Calculated properties

Within r2SCAN, intermetallic Rh<sub>3</sub>CuGa<sub>4</sub> (space group No. 139) is found to have a mean Bader basin volume (Rh) of 16.5 Å³, a mean Bader basin volume (Cu) of 12.4 Å³ and a mean Bader basin volume (Ga) of 11.7 Å³.
Within r2SCAN, TlPO<sub>3</sub> (space group No. 14) is found to have an electron mass (at 11° from [10−1]) of 0.36 m_e, an electron mass (along b) of 0.75 m_e and an electron mass (at 30° from [101]) of 0.93 m_e.
NaCl·2H<sub>2</sub>O (space group No. 14) was studied in r2SCAN+rVV10, where its hole density of states mass equals 17 m_e, its effective density of valence states at 300 K equals 1.8e+21 per cm³ and its distance to the next valence band equals 0.00 eV.
Within r2SCAN, intermetallic ScZrMnNi<sub>3</sub> (space group No. 160) is found to have a bulk modulus of 142 GPa.